Simulation summary

At the PBEsol level, Sn on the Si site at the Σ11 (113)[11̄0] symmetric tilt grain boundary in fluorite CoSi₂ (solute coverage of one atom per 0.94 nm²) (remark: not checked against measurements) shows a solute segregation energy to the energetically preferred site from a substitutional site in bulk CoSi₂ (negative if bound) of -0.88 eV.